Simulation summary

formula, space group, case, method, remark, result
Y5Te, P4/mmm, -, GGA-PBEsol, -, E_form -0.4 eV atom⁻¹
B3Al2As4Sb, R3m, -, HSE06 hybrid DFT, -, frequency of the lowest Γ-point optical mode (negative values denote imaginary frequencies) 57.34 cm-1
LiBaScSb2, I-4m2, -, WC, -, theoretical band-gap energy 0.3 eV
AlClBr2, P1, -, r2SCAN+D3(BJ), -, unit cell dimension a 6.146 angstrom; b-axis lattice constant 6.223 angstrom; unit-cell edge length c 6.504 angstrom; ρ 3.595 g/cm^3; mean nearest-neighbour (NN) spacing 2.411 angstrom; average distance between Br and its 2 nearest neighbours 2.490 angstrom
Nb2CuCS2, P3m1, at 2.5 GPa, GGA-PBEsol, -, frequency of the lowest Γ-point optical mode (negative values denote imaginary frequencies) 100.6 cm-1
Hf4AsGeN2, P-6m2, -, MACE-MPA-0 (machine-learned potential), without LO-TO splitting, top zone-centre optical mode 335 cm-1
Li2AuCu3, P4/mmm, -, GGA-PBEsol, -, average volume per atom 13 Å³/atom
CsCu2VS4, Ama2, -, GGA-PBEsol, -, average ε∞ 5.926; long-wavelength index of refraction (isotropic average) 2.434